DFT results

Q: What does LAK on r2SCAN geometries give for an O atom (bonded to 2 In, 1 Ga and 1 Zn; 2.83 Å from the defect) at an O vacancy (charge 0; the missing O was bonded to 1 In, 2 Ga and 1 Zn; nearest metals Zn at 1.7 Å, Ga at 1.8 Å, Ga at 1.9 Å, In at 2.5 Å and Zn at 3.7 Å) in amorphous InGaZnO4 of low density (5.24 g/cm³) (remark: such values missed their lab check; a learned potential made the glass)?
A: The quadrupole coupling C_Q of ¹⁷O is 3.62 MHz.